Computed values

Task: estimate the r2SCAN with HSE06 band edges result for F on O's site in Na2HfSi2O7 (space group P-1) (site 2i at 0.39 0.37 0.66, in the growth that favours it most).
Answer: formation energy with Fermi level at valence band top (charge +1) -3.16 eV, formation energy with Fermi level at valence band top (charge -1) 7.20 eV, formation energy with Fermi level at valence band top (charge -2) 13.76 eV and formation energy with Fermi level at valence band top (charge -3) 21.14 eV

Q: What does r2SCAN give for the AuEu2Ge3 (111) surface (space group Fmmm) (terminated by 2 Ge over 2 Eu)?
A: The outer atoms move out from slab middle (Ge) is -0.13 Å.

Q: What does r2SCAN+U give for the cubic double perovskite NbCrSr2O6 (111) surface (terminated by a half-occupied layer of Cr over SrO3)?
A: The moment within spheres of topmost atoms (Cr) is 2.02 μB.

Task: estimate the r2SCAN with HSE06 band edges result for a Vac_Ga center in half-Heusler GaPtTa (remark: further charges may be stable).
Answer: transition level above valence band (-1/-2) 1.03 eV, transition level below conduction band (-1/-2) 0.60 eV, transition level above valence band (-2/-3) 1.11 eV and transition level below conduction band (-2/-3) 0.52 eV